Simulation summary

At the r²SCAN level, tetragonal SnCdLu in No. 139 shows a mean Bader charge (Lu) of 1.51 e, a mean Bader charge (Cd) of -0.18 e and a mean Bader charge (Sn) of -1.33 e.

According to r²SCAN, Zr3IrPd2 in Cmmm has a plasma frequency of 4.47 eV, a rms Fermi velocity of 3.93 ×10⁵ m/s, a resistivity times mean free path of 10.5 ×10⁻¹⁶ Ω m², a lowest plasma frequency of 3.27 eV, a highest plasma frequency of 5.34 eV and a resistivity times mean free path along best axis of 7.80 ×10⁻¹⁶ Ω m².

According to r²SCAN, Hf3Zr2NbN6 in C2/m has a mean Bader basin volume (Hf) of 10.6 Å³, a mean Bader basin volume (Zr) of 11.4 Å³, a mean Bader basin volume (Nb) of 13.2 Å³ and a mean Bader basin volume (N) of 12.0 Å³.

According to HSE, tetragonal CdSrCl4 in No. 88 has a calculated least direct gap of 5.43 eV and a calculated band gap with spin-orbit coupling of 5.41 eV.

At the r²SCAN level, tetragonal Rh15MnCr4 in No. 123 shows a nearest neighbours (Cr–Rh) of 2.66 Å and a nearest neighbours (Mn–Rh) of 2.68 Å.

According to r²SCAN, cubic IrNbTaTi in No. 216 has a calculated band gap of 0.00 eV.

At the r²SCAN level, orthorhombic CsOH in No. 62 shows an energy above hull of 0.0 meV/atom, a cohesive energy of 3.36 eV/atom and a density of 4.47 g/cm³.

According to r2SCAN+rVV10, MgAsSe3 in R-3 has a volume of 24.8 Å³/atom.

At the HSE level, orthorhombic Ba3ZnB5O14P in No. 31 shows a calculated band gap of 6.79 eV.

According to r²SCAN, hexagonal InZnY in No. 187 has an absorption of a small sphere in water (400 to 700 nm) of 16 μm²/μm³ and an absorption of a small sphere in water (700 to 1350 nm) of 6.5 μm²/μm³.

According to HSE, tetragonal PaHoN2Se in No. 107 (remark: 4f levels left out) has a calculated band gap of 2.57 eV.

At the r²SCAN level, tetragonal Al5Pd2TiHf2 in No. 127 shows an electrons per atom (filled shells, Hf 5d) of 3.0, a band centre from the Fermi level (filled shells, Hf 5d) of -2.62 eV, an electrons per atom (filled shells, Ti 3d) of 3.0, a band centre from the Fermi level (filled shells, Ti 3d) of -1.46 eV, an electrons per atom (filled shells, Pd 4d) of 9.2 and a band centre from the Fermi level (filled shells, Pd 4d) of -4.87 eV.